First-principles data

DFT-r2SCAN gives the InTiZrN (10-11) surface (P-3m1) (Zr-terminated, with N beneath) a vacuum work function of 3.45 eV.